Computed values

We ran r2SCAN+rVV10 on AlInSe3 quintuple layer of α-In2Se3 type (Se-In-Se-Al-Se from the top) (reaction coordinate s = path length over all atoms, coherent switching at fixed lattice starting with the fourfold metal below and sixfold above, polar form: fourfold metal below) (remark: not checked against measurements) and found that its height of the middle anion above the metals' mean at s = 4.73 Å is -0.50 Å.